First-principles data

[r2SCAN ΔSCF] 4H-SiC, C on the Si site neighboring F incorporated on the C sublattice, 4H polytype, charge -3, on the Si site with 4 C at 1.89 to 1.90 Å, atom: C with 1 F at 1.42 Å and 3 Si at 1.86 to 1.87 Å, 1.4 Å from the defect (remark: such values missed their lab check): C 1s XPS chemical shift vs. the equivalent site in the defect-free crystal = 0.44 eV, C 1s core-level binding energy shift relative to the average over C sites in the perfect crystal = 0.46 eV, initial-state C 1s binding-energy shift with respect to the corresponding site in the pristine crystal = 0.21 eV, final-state term of the C 1s CLS (referenced to the equivalent site in the defect-free bulk) = 0.23 eV
[HSE06 on r2SCAN geometries] MoC in P-6m2, Si migration by the vacancy mechanism, on Mo's site, paired with a vacancy of Mo (remark: not checked against measurements; a hybrid on so coarse a k-mesh is unreliable in a metal; activation energies built on it missed their lab check): barrier to migration parallel to the (001) plane = 2.52 eV
[rev-vdW-DF2] clean ZrN(100), ordered monolayer of the phosphonic acid C8H19O3P (R-PO(OH)2 → RPO3H* + ½ H2, R = octyl), Γ = 4.77 molecules nm⁻², 1/cell: number of gauche torsions along the tails, N_g = 0 per cell, mean number of adsorbate–substrate bonds = 2 per molecule, average adsorbate–substrate bond length d(O–Zr) = 2.20 Å
[r2SCAN on r2SCAN+rVV10 geometries] α-cristobalite SiO2(101) with 4.9 single silanols per nm², C atom (in CHO2Ru; bonded to H and 2 O) of the adsorbed product of the step O-Ru(C5H5)* + HCOOH → O-Ru(O2CH)* + CpH (earlier: RuCp2 binds at O-H and loses Cp as CpH), coverage 0.61 per nm² (remark: the product may have lower forms; less sure, as electrons probably drifted into a level that the hole pulls down): Bader charge on core-ionised C, counting the hole's positive charge = 0.40 e, local spin magnetic moment on C in the core-hole state = -0.12 μB, number of electrons gained by the adsorbate on core-hole formation from Bader analysis, which overestimates the charge transfer = 0.30
[optB86b-vdW on r2SCAN geometries] IrAl in No. 221, Zr incorporated on the Al sublattice (remark: not checked against measurements; a structure wasn't relaxed in its final electronic state): defect formation energy of dissolved Zr, chemical potentials fixed by bulk Zr and bulk Al = 0.82 eV
[HISS] HfSiO4 in No. 141, Ni incorporated on the Hf sublattice, total magnetization (μB): 2 for q = 0, 3 for q = -1 (remark: such values missed their lab check): E_em^vert (e⁻ capture, initial q = 0) = 0.82 eV, vertical absorption energy for exciting an electron from the defect at charge -1 to the conduction band = 8.02 eV, vertical optical emission energy, defect to valence band, charge -1 before capture = 0.19 eV, vertical optical transition energy for hole ionization at q = 0 = 7.39 eV
[r²SCAN] amorphous InZnO_x (In/Zn = 1/5), O atom (bonded to 1 In and 3 Zn; to 2 In and 2 Zn without the defect; 3.94 Å from the defect) at interstitial H (charge -1; as H on metal; nearest metals Zn at 1.7 Å, In at 1.9 Å, In at 2.8 Å, Zn at 2.8 Å and Zn at 2.9 Å) (remark: not checked against measurements; a learned potential made the glass; usually not the lowest form at this charge; without the cell's charged background, about 0.2 eV higher per unit of positive charge; with the core hole its sign may differ): initial-state O 1s core-level shift (CLS) from the mean O binding energy in the defect-free film = -0.76 eV, initial-state oxygen 1s core-electron binding energy minus that of the same atom without the defect = -0.35 eV
[ωB97M-V//ωB97X-D3(BJ)] product complex of the gas-phase reaction Hf(CH3)2Cp2 + SiCl(OSiH3)3 → Hf(CH3)2CpCl + Si(OSiH3)3(cyclo[CHCHCHCHCH]), singlet; second reactant: a molecular model of a chloride; surface modeled: silica (remark: not checked against measurements): ΔH(298 K) relative to separated reactants = 26.7 kJ mol⁻¹
[HSE06] cristobalite-like GeSe2 in No. 122, Ni incorporated on the Ge sublattice (remark: less sure for a partly filled d or f shell; the host's gap may be too narrow; this method missed its lab check): (0/-) defect level above the top of the valence band = 0.47 eV, (0/-) defect level below the bottom of the conduction band = 1.98 eV, (-/2-) defect level above the top of the valence band = 1.20 eV, (-/2-) defect level below the bottom of the conduction band = 1.25 eV
[HISS] N-for-O substitution in amorphous Ga-Zn oxide with 1 Ga to every 1 Zn, mean of the values at the individual sites (remark: a learned potential made the glass; not checked against measurements, and a related check on crystals missed): (+/-) defect level below the bottom of the conduction band = 1.84 eV, (+/-) defect level above the top of the valence band = 2.02 eV
[RPBE] in-plane Mg diffusion at the Cu(111)/TiN(111) coincidence interface (N-terminated TiN), 4:3 surface unit cells, twist angle 30°, in-plane strain in TiN of -2.4% and -2.4% (remark: the same calculation in r2SCAN missed its lab check; an idealized interface): vacancy-mediated migration barrier of substitutional Mg on Cu sites along [-101], as an Mg–vacancy pair = 0.82 eV, vacancy-mediated migration barrier of substitutional Mg on Cu sites along [1-21], as an Mg–vacancy pair = 0.82 eV
[r2SCAN+rVV10] a shorted capacitor of polar (Pca21) Hf0.5Zr0.5O2 (001) between W(110) electrodes, 8 cation planes thick, ordered alloy, bcc W strained to fit the film, abrupt single-domain model, polarization counted from cubic fluorite, with Ru in place of the metal of the electrode's first plane at its top interface, polarized toward the top interface, at the interface that the polarization points toward (remark: not checked against measurements; an electrode reconstructed): distance between the film's outermost cation plane and the first electrode plane = 2.45 Å, electrode rumpling (first atomic layer) = 0.25 Å, areal charge density σ of the nearer electrode half from Bader analysis = -1.43 e/nm², mean QTAIM charge of the outermost O atoms in the film = -1.24 e, maximum vertical offset Δz of the film's O from its outermost cations (positive toward the electrode) = 0.70 Å
[r2SCAN + transition-state theory] an O vacancy in amorphous In-Ga-Sn oxide (In:Ga:Sn = 4:1:1), mean over sites (remark: a learned potential made the glass; not checked against measurements; leaves out hops that are too fast for the theory, which lowers the mean): log10 of the vacancy jump rate in Hz at 100 °C, lowest-barrier jump, charge state +2 = 4.1, log10 of the vacancy jump rate in Hz at 250 °C, lowest-barrier jump, charge state +2 = 6.7, log10 of the vacancy jump rate in Hz at 400 °C, lowest-barrier jump, charge state +2 = 8.1
[HSE06] near-interface arsenic vacancy in the Al2O3/In-terminated InAs(001) stack, d = 2.0 Å from interface 1 on the InAs side, upper InAs (001) face with cation termination contacting Al2O3, 4×In coordination (remark: one site in one model; a metastable level; a nearby site is lower; a lower state of another sort isn't counted; includes a wider rearrangement of the stack; the defect moves or rebonds away from this site; not converged with the cell's size; this method missed its lab check): (+2/+1) charge transition level above the VBM of InAs = 0.03 eV, E_C − E_t (+2/+1, InAs) = 0.22 eV, (+2/+1) charge transition level above the a-Al2O3 VBM = 2.37 eV, conduction band minimum of amorphous Al2O3 minus the (+2/+1) charge transition level = 3.07 eV
[r²SCAN] cubic GaP, P vacancy, charge +3, atom: P with 4 Ga at 2.29 to 2.41 Å, 3.9 Å from the defect: P Bader charge q (ground state) = -0.78 e, defect-induced change in the Bader charge on phosphorus = 0.02 e
[r2SCAN molecular dynamics] reconstructed clean β-Si3N4(0001), one impact of a neutral 50 eV Ar atom, off-normal angle 30°, line of incidence missing N at 1.7 Å below the top by 0.99 Å and Si at 1.9 Å below the top by 1.98 Å, substrate at 0 K (remark: one trajectory, not a mean): maximum depth d_max of Ar below the topmost host atom (negative above it) = 1.69 Å, shortest distance reached between the projectile and any nitrogen atom = 1.65 Å, shortest distance reached between the projectile and any silicon atom = 1.54 Å, maximum recoil energy E_r,max of Si slab atoms = 7.45 eV, maximum recoil energy E_r,max of N slab atoms = 9.65 eV
[RPBE on rescaled rev-vdW-DF2 geometries] O-adlayer-covered stepped Ru(10-15), O areal density 14.8 atoms nm⁻² (remark: the same calculation in rev-vdW-DF2 missed its lab check on pure metals): average binding energy per O with μ_O = E(H2O, g) − E(H2, g), negative if exothermic = 0.49 eV
[B3LYP-D4/C-PCM] intermediate in the aqueous oxidation of the Si-Si bond of Si(OH)F-Si on an edge of a ten-atom cage cut from silicon and capped with H, as on a (100) face (a cluster model of silicon) by H2O2 with NH3, 3 further explicit waters, etchant at 1 mol/L, its parts already together, multistep oxidation; at this point: adduct: silicon–silicon separation along the bond to the leaving group = 2.375 Å
[r2SCAN+rVV10] theta-Al2O3 (001) slab model (space group C2/m, 6 cation layers, no substrate), planes indexed in a 11.8 × 2.9 × 5.6 Å lattice, (2×1) surface mesh, loading of 5 H2O/34 Å² on each face (remark: not checked against measurements; some molecules are loosely bound and turn easily; sensitive to the arrangement of H): ionization energy shift with respect to the bare film (referenced to the bulk band edge, average of both faces) = -3.70 eV
[LC-ωPBE-D3(BJ)/SMD//B3LYP-D4] the aqueous cleavage of the Si-C bond of SiF3-CH2Si(OH)3 (a cluster model of SiC or SiCO) by OH⁻, 3 further explicit waters, etchant at 1 mol/L, associative path (remark: this method missed its lab check; the change with temperature is unreliable): common logarithm of the transition-state theory (TST) rate per bond per second in 1 molar etchant at 80 °C = -7.8
[r2SCAN+rVV10] polar orthorhombic (Pca21) Hf0.5Zr0.5O2 with Mg on 6.25% of the cation sites and compensating vacancies on 3.12% of the O sites, film orientation (111), -2% biaxial strain, single quasi-random Hf15Zr15Mg2O62 supercell, lowest unconstrained path located for switching 32 formula units (remark: not checked against measurements): switching barrier E_b = 17.7 meV per formula unit
[r²SCAN] wurtzite GaN with Fe on 16.7% of the cation sites, stress-free, one quasi-random Ga40Fe8N48 cell (remark: the same calculation in r2SCAN+rVV10 missed its lab check; an electronic state is unsure): ε_∞ perpendicular to c = 6.07, extraordinary component of the high-frequency dielectric tensor, E ∥ c = 6.29
[DD-PBE0 on HSE06 geometries] periclase (MgO), Al incorporated on the Mg sublattice neighboring the Mg vacancy, charge +1, spin 1, about C2v symmetry, nucleus: O with 5 Mg at 2.02 to 2.06 Å, 3.05 Å from the atom with the most spin, mean of 2 alike: isotropic hyperfine parameter a for ¹⁷O = -3.25 MHz, uniaxial hyperfine constant b of the oxygen-17 nucleus (A∥ = a + 2b) = -1.96 MHz, ¹⁷O quadrupolar coupling constant C_Q = -0.66 MHz, ∫(ρ↑ − ρ↓) dV over the atom's Voronoi cell = 0.040 electrons
[HSE06 on r2SCAN geometries] amorphous Ga-Zn oxide (Ga:Zn = 1:5), O atom (bonded to 4 Zn at 1.96 to 2.03 Å) (the highest in coupling of 3 such), defect-free, quenched sample 7 (remark: such values missed their lab check; a learned potential made the glass): ¹⁷O QCC (C_Q) = -2.39 MHz